DFT results

aqueous [MoOCl2(H2O)3], distorted octahedral, singlet | B3LYP-D4/C-PCM with no outer waters | d(Mo–Cl): 2.455 Å | Mo–oxo bond length: 1.676 Å | shortest molybdenum–water bond length: 2.125 Å | d_max(Mo–OH2): 2.405 Å